Calculated properties

DFT-HSE06 predicts that the Ni_B defect in Al7BN8 (space group Cm) (atomically ordered alloy) (remark: less sure for a partly filled d or f shell; the host's gap may be too narrow; this method missed its lab check) has a (0/-1) CTL above the VBM of 1.61 eV, a (0/-1) CTL below the CBM of 3.44 eV, a (-1/-2) CTL above the VBM of 4.16 eV and a (-1/-2) CTL below the CBM of 0.88 eV.
r²SCAN on HSE06 geometries predicts that the Al_La–Va_O center in hexagonal lanthanum oxide (space group P-3m1) (charge -1, spin 1/2, on the O site with 4 La at a mean 2.39 Å, about Cs symmetry, nucleus: La with 7 O at 2.37 to 2.81 Å, 3.91 Å from the atom with the most spin) (remark: hardly checked against measurements for such a metal; the orbital term is left out, and may be large; the isotropic part lacks core polarization) has an isotropic part of the ¹³⁹La hyperfine tensor of -8.52 MHz and a ¹³⁹La dipolar hyperfine term A_dip (A∥ = A_iso + 2A_dip) of 2.55 MHz.
HISS predicts that an O vacancy plus F close to the interface between amorphous Al2O3 and β-phase Ga2O3(-201) (5.0 Å deep in a-Al2O3, measured from interface 1) (remark: one site in one model; a lower structure may be missing; not checked against measurements) has a binding energy (positive if bound) relative to a free F atom (Fermi level at the VBM of β-Ga2O3) of 1.52 eV and a binding energy (positive if bound) relative to a free F atom (Fermi level at mid-gap of β-Ga2O3) of 4.19 eV.
DFT-r2SCAN gives the B_Al–Va_Al center in aluminum nitride (charge -3, C1 symmetry, atom: the defect's B, with 4 N as neighbours) (remark: the structure may be metastable in r2SCAN) a largest wavenumber from the one-atom partial Hessian (rest of the lattice frozen) of 776 cm^-1, an Einstein-oscillator wavenumber ν̃_E for one atom vibrating along its second-stiffest axis in an otherwise rigid lattice of 556 cm^-1 and a lowest principal Einstein frequency of the atom with the rest of the lattice held fixed of 496 cm^-1.
r²SCAN ΔSCF on r²SCAN+rVV10 geometries predicts that a Ta atom (bonded to 5 Cl, and to F of the surface) of intact adsorbed TaCl5 on a-HfO2 with F coverage of 6.7 nm⁻² (at a coverage of 0.84/nm²) (remark: not checked against measurements; one small patch, and a learned potential made the glass; the surface is metastable, as it has a lower form; less sure for a transition metal in a compound) has a Ta 4f7/2 CLS in the initial-state approximation, relative to Ta bonded to 5 Cl in an isolated TaCl5 molecule of 0.98 eV.
DFT-PBEsol gives niobium nitride (space group Fm-3m) (relaxed shear on the (110) plane in the [1-10] direction at a fixed hydrostatic pressure of −2 GPa, stress and strain measured from equilibrium at that pressure) (remark: in r2SCAN the structure is unstable, or nearly so, even before it's strained) a τ_true(γ = 1.4%) of 4.02 GPa, a τ_true(γ = 3.5%) of 9.38 GPa, a τ_true(γ = 7%) of 17.2 GPa, a τ_true(γ = 10.5%) of 22.8 GPa, a τ_true(γ = 14%) of 25.5 GPa and a τ_true(γ = 17.5%) of 26.3 GPa.
HSE06 on r²SCAN geometries gives a hydroxyl's H at an O vacancy holding two H (charge +2) in amorphous oxide with a metal composition of In:Ga:Zn = 5:1:6 (remark: such values missed their lab check, which had only other elements; a learned potential made the glass; some sites include a lasting rearrangement of the glass) a ²H nuclear quadrupole coupling constant C_Q (mean absolute value, 7 sites) of 0.201 MHz, a lower end of the range of ²H C_Q magnitudes at 7 sites of 0.112 MHz, a max. absolute ²H QCC (C_Q, 7 sites) of 0.285 MHz and a 1σ width of the distribution of ²H quadrupolar coupling (C_Q) magnitudes over 7 sites of 0.064 MHz.
ωB97M-V/SMD//B3LYP-D4 predicts that the aqueous cleavage of the Si-O bond of Si(OH)2F-OSi(OH)3 (a cluster model of SiO2) by HF (4 further explicit waters, etchant at 1 mol/L, associative path) (remark: this method missed its lab check) has a ΔG(separated reactants → product complex) at 25 °C of 10.2 kJ/mol.
HSE06 on r²SCAN geometries gives As-site-doped AlAs (F-43m) with 6.8×10²⁰ Te atoms per cm³ (3.12% of that sublattice) (periodically doped with neutral impurities, r2SCAN cell parameters from before doping, excluding SOC) (remark: this method missed its lab check) an EF − EV of 2.386 eV, a m*e,opt of 0.389 m_e and an unscreened plasma frequency of 1.56 eV.
RPBE on r²SCAN+rVV10 geometries gives the short-circuited TiN(111)/wz-Al0.67Sc0.33N(0001)/TiN(111) heterostructure with each electrode terminated by its Ti plane (8 cation planes thick, ordered alloy with zigzag chains of the rarer cation, rock-salt TiN strained to fit the film, abrupt single-domain model, with 1/3 N removed and 1/3 O added for each outermost cation at its top interface, polarized toward the top interface) (remark: the same calculation in HSE06 missed its lab check; the electrode is strained by up to 5.6%) an electron barrier height for polarization directed away from the interface of 0.55 eV, an electron injection barrier at the electrode to which the polarization points of 0.73 eV, a hole SBH at the interface on the tail side of the polarization vector of 2.41 eV and a hole barrier height for polarization directed toward the interface of 2.23 eV.
r²SCAN-D4/SMD//B3LYP-D4 predicts that the aqueous hydrolysis of the germanium model compound GeH2(GeH3)-GeH3 at the Ge-Ge bond (direct mechanism in pure water, no adduct, 6 extra explicit H2O) (remark: this method missed its lab check; rough, as its top isn't a saddle; ωB97M-V's barriers for Ge and SiGe are far above those from measured etch rates) has a Gibbs free energy barrier at 25 °C (largest rise from the reactants or any preceding minimum) of 158.3 kJ/mol and a log10 of the Eyring rate constant per bond (s⁻¹) in pure water at 25 °C of -14.9.
DFT-HSE06 predicts that the Sc_C defect in diamond (carbon) (charge 0, spin 1/2, about Cs symmetry, nucleus: Sc with 12 C at 1.86 to 2.64 Å, part of the defect, 1.86 Å from the atom with the most spin) (remark: not checked against measurements) has an e²qQ/h of ⁴⁵Sc of 14.2 MHz and an electric field gradient asymmetry parameter of 0.24.
DFT-PBEsol gives amorphous Ru36W54N10 (melt-quenched) (remark: a learned potential made the glass) a gravimetric density of 16.1 g/cm^3.
r²SCAN+rVV10 on rescaled rev-vdW-DF2 geometries gives O diffusion into the Si-terminated MnP-type RhSi(011) surface (axes b < a < c, the most weakly bound atom of an adsorbed layer of 5.1 O atoms/nm² (4 per cell), with the others left on the surface, from its most stable site on the surface to that up to 2.15 Å deep) (remark: not checked against measurements; metastable, as a structure with a displaced host atom lies lower; the saddle leads to a state with a displaced host atom) an overall activation barrier Ea (not ZPE-corrected) of 2.01 eV.
r²SCAN+rVV10 + harmonic transition-state theory on rescaled r²SCAN geometries and vibrations gives H migration by the interstitial mechanism in NbB2 (space group P6/mmm) (no tunneling, in the fastest direction, within the (001) plane) (remark: not checked against measurements; the real crystal is probably full of vacancies, unlike this ideal one; most of the impurity would be trapped at vacancies, so a measured diffusivity would be lower) a log₁₀ D (D in m²/s) at 100 °C of -12.0, a log₁₀ D (D in m²/s) at 400 °C of -9.6, a log₁₀ D (D in m²/s) at 800 °C of -8.5, an activation energy for diffusion from the Arrhenius slope at 400 °C of 0.40 eV and a log₁₀[D₀/(m² s⁻¹)] at 400 °C of -6.6.
LAK on r²SCAN geometries gives an In atom (neighbours O at 2.10, 2.11, 2.12, 2.15 and 2.23 Å; nearest metal Zn at 2.98 Å; 4.83 Å from the defect) at an O vacancy holding one H (charge 0; as H on metal; the missing O was bonded to 1 Ga and 2 Zn; nearest metals Zn at 1.7 Å, Ga at 1.8 Å, Zn at 2.1 Å, Zn at 3.1 Å and Zn at 3.2 Å) in amorphous In-Ga-Zn oxide (In:Ga:Zn = 1:1:4) (remark: not checked against measurements; a learned potential made the glass; it may ionize in a larger cell; the isotropic part lacks core polarization; this form is never the stable one in HSE06) a ¹¹⁵In hyperfine tensor average (Axx + Ayy + Azz)/3 of 122 MHz, a ¹¹⁵In hyperfine coupling tensor principal component (smallest in magnitude) of 120 MHz, a principal value of A(¹¹⁵In) with the second-largest magnitude of 120 MHz and a ¹¹⁵In hyperfine interaction along the principal axis of strongest coupling of 128 MHz.
HISS predicts that the Au_Si–Ge_Si center in silicon (net spin moment: 2 μB for charge +1, 3 μB for charge 0) (remark: the spin is unsure; such values missed their lab check) has a PL FWHM (0 K, electron capture, initial charge +1) of 0.11 eV and an emission linewidth at 0 K for hole capture by the 0 charge state of 0.11 eV.
r²SCAN+rVV10 predicts that the band of the antisymmetric C-H stretch of CH3 bonded to N (2 modes per cell) at the reacting site before the step NMe2* + H* → HNMe2 (earlier: HNMe2 dissociates at a bond to H) on bare molybdenum (110) substrate (computational cell 1.1 nm² in area) has a d_avg of the bonds involved in the stretching mode of 1.099 angstrom and a Cartesian IFC between the bonded atoms in the bond direction of 28.3 eV/Å².
r²SCAN+rVV10 predicts that the reaction OH* + H2O2 → OOH* + H2O (surface group's replacement) on hydroxyl-covered β-Ga2O3(010) surface bearing 5.8 terminal and 5.8 bridging OH groups nm⁻² (slab model with a 1.37 nm² lateral cell) (remark: not checked against measurements) has a ΔE_ads before reaction (negative if bound) of -1.09 eV, an energy of the separated products relative to the separated reactants of 0.35 eV, a reaction energy for the lowest-energy site found, between separated reactants and separated products of -0.20 eV, a reaction energy excluding product desorption (separated reactants to adsorbed products) of -0.95 eV and an energy needed to release the adsorbed product into the gas phase of 1.30 eV.
PBEsol + harmonic transition-state theory on rescaled r²SCAN geometries and vibrations predicts that diffusion of interstitial boron in dinickel silicide (space group Pnma) (transport along [100], the axis of lowest mobility) (remark: not checked against measurements; most of the impurity would be trapped at vacancies, so a measured diffusivity would be lower; reaching this path from the most stable site may cost more) has a log₁₀ D (D in m²/s) at 100 °C of -19.9, a log₁₀ D (D in m²/s) at 400 °C of -13.7, a log₁₀ D (D in m²/s) at 800 °C of -10.8, an activation energy for diffusion from the Arrhenius slope at 400 °C of 1.03 eV and a log₁₀[D₀/(m² s⁻¹)] at 400 °C of -6.0.
harmonic transition-state theory on RPBE//rev-vdW-DF2 gives the reaction Sc(Me-amd)3* → Sc(Me-amd)2* + Me-amd* on Al/Sc-terminated Al3Sc(111) precovered with 6.9 CH3 per nm² (2.03 nm² cell, Me-amd: N,N'-dimethylacetamidinate) (remark: the layer rearranges into a higher form than its reference, and a lower one may exist; no saddle, and the path may rise further; may be too fast, as any rise to the separated fragments isn't counted; the reactant is unbound in this method, so this means little) a log10 of the rate constant of the forward reaction in s⁻¹ at 200 °C of -28.0, a log10 of the rate constant of the forward reaction in s⁻¹ at 300 °C of -21.7 and a log10 of the rate constant of the forward reaction in s⁻¹ at 400 °C of -17.4.
LC-ωPBE-D3(BJ)/SMD//B3LYP-D4 predicts that the Si–N bond-breaking reaction with two HF in aqueous etching of SiCN, modeled by the Si(CH3)(NH2)2-NHSiH3 cluster (with 3 extra waters treated explicitly, 1 mol L⁻¹ preassembled etchant, via an associative path other than the lowest path identified) (remark: this method missed its lab check; ωB97M-V's Si-N barriers are far below those from measured etch rates) has a Gibbs free energy barrier at 25 °C (largest rise from the reactants or any preceding minimum) of 47.1 kJ/mol.
HSE06//r²SCAN+rVV10 predicts that the removal of one surface atom as SiBr(g) on initially clean, unterminated 4H-SiC(11-20) after adsorbing 7.5 nm⁻² of Br (periodic surface cell, 1.07 nm² in area) (remark: not checked against measurements; an upper bound) has a ΔE_removal at the most favorable site found, with any ligands drawn from the surface of 3.47 eV.
DFT (LDA) predicts that wurtzite GaN with Be on 16.7% of the cation sites and Ti on 16.7% of the cation sites (stress-free, one quasi-random Ga32Be8Ti8N48 cell, lowest unconstrained path found for polarization reversal in 48 formula units) (remark: not checked against measurements) has a ΔEsw (switching barrier) of 96.1 meV per formula unit.
RPBE on rescaled r²SCAN geometries gives a freestanding [2-1-10]-oriented nanowire, 0.47 nm in diameter, of titanium (space group P63/mmc) (3 atoms/cell) a highest atom-resolved magnetic moment of 0.60 μ_B, an algebraically smallest magnetic moment on any atom (largest moment defined as positive) of 0.56 μ_B and a net total of the atom-resolved magnetic moments (3-atom cell) of 1.76 μ_B.
DFT-HSE06 gives the P_i defect in cristobalite-like germanium diselenide (space group I-42d) (remark: the guest may have taken a host atom's site) a nearest-neighbor P-Se distance (charge state +1) of 2.24 angstrom.
HSE06 ΔSCF on r²SCAN+rVV10 geometries predicts that an F atom (bonded to C; one of 2 alike) of intact adsorbed CF2 on a-Al2O3 with F coverage of 7.2 nm⁻² (at a coverage of 0.90/nm²) (remark: not checked against measurements; one small patch, and a learned potential made the glass; the surface is metastable, as it has a lower form; at best metastable, as a reacted form is lower; less sure, as electrons probably drifted into a level that the hole pulls down) has a F 1s BE shift (reference: F attached to C in CF2 vapor) of 1.04 eV.
PBEsol ΔSCF on r²SCAN+rVV10 geometries gives an O atom (bonded to H and C) of intact adsorbed HCOOH on bare Cu(100) (coverage 0.99 per nm²) (remark: not checked against measurements) an O 1s BE shift (adsorbate-free surface WF added, ref. O bound to H and C in HCOOH gas) of -2.44 eV.
RPBE//r²SCAN+rVV10 predicts that the etch step (*O)2(*S)SiF + HF(g) + NH3(g) → (*O)(*S)SiF2 + *OH + NH3(g) (HF breaking the Si-O back bond, with NH3 as the proton's relay; S in place of one of the site's O neighbours) on SiO2(101) (α-cristobalite) with a surface hydroxyl density of 4.9 nm⁻² in the form of single silanols (periodic surface cell, 1.63 nm² in area) (remark: r2SCAN+rVV10 missed its lab check on barriers; a higher saddle may lie on the way; the saddle covers only a later part of the step) has an activation energy Ea, referenced to the adsorbed state of 1.39 eV and an energy of the transition state relative to the isolated reactants of 0.41 eV.
DD-r²SCAN predicts that the Va_Al defect in aluminum arsenide (μ_tot(q = +1) = 2 μB, μ_tot(q = 0) = 3 μB, q = +1 in a metastable atomic configuration) (remark: the same atoms are lower as another defect; may be a broken-symmetry spin state; the spin is unsure; such values missed their lab check) has a vertical emission energy for radiative electron capture at charge state +1 of 1.96 eV and a vertical valence-band-to-defect transition energy, initial charge +1 of 0.38 eV.
LAK on r²SCAN geometries gives an O atom (bonded to 3 In; 3.28 Å from the defect) at interstitial H (charge -1; as H on metal; nearest metals In at 1.9 Å, In at 2.0 Å, Zn at 2.7 Å, In at 3.2 Å and In at 3.4 Å) in amorphous In-Zn mixed oxide with a molar In-to-Zn ratio of 5:1 (remark: such values missed their lab check; a learned potential made the glass; usually not the lowest form at this charge) a C_Q(¹⁷O) of 5.06 MHz.
LAK on r²SCAN geometries gives a Zn atom (bonded to 4 O; 2.37 Å from the defect) at interstitial H (charge +1; as a hydroxyl; nearest metals Zn at 2.4 Å, Zn at 2.4 Å, Zn at 2.5 Å, Ga at 2.6 Å and Zn at 2.6 Å) in amorphous oxide with a metal composition of In:Ga:Zn = 1:3:6 (remark: such values missed their lab check; a learned potential made the glass) a ⁶⁷Zn NMR quadrupolar coupling parameter C_Q of 26.7 MHz.